Simulation summary

* pentatantalum trisilicide/silicon (111) Schottky junction, with interfacial Zr: r2SCAN interface energy 0.96 J/m²
* crystalline HfTiC$_{2}$ on alumina, interfacial oxygen 4.5 nm⁻²: r2SCAN with HSE06 band edges (remark: a learned potential made the glass; doubtful) hole barrier 4.589 eV